DFT results

According to PBEsol, V_O in β-Ga2O3 [#12] (charge state +2, on the threefold O site next to two tetrahedrally coordinated Ga atoms) (remark: a lower structure may have been missed; this charge state may not be the stable one) has a distance from the vacant site to Ga (the nearest Ga) of 2.16 Å and a distance from the vacant site to Ga (the 2nd to 3rd nearest Ga) of 2.64 Å.
At the r2SCAN level, a vacancy on O's site in ZnInGaO4 [R3m] (ordered model, (3 Ga + 1 Zn)-coordinated O site, neutral) (remark: a lower structure may have been missed; this charge state may not be the stable one) shows a distance from the vacant site to Ga (the 3 nearest Ga) of 1.79 Å and a distance from the vacant site to Zn (the nearest Zn) of 2.62 Å.
At the HSE06 level, a vacancy on P's site in zinc-blende GaP [F-43m] (charge +3) (remark: a lower structure may have been missed; this charge state may not be the stable one) shows a distance from the vacant site to Ga (the 4 nearest Ga) of 2.89 Å.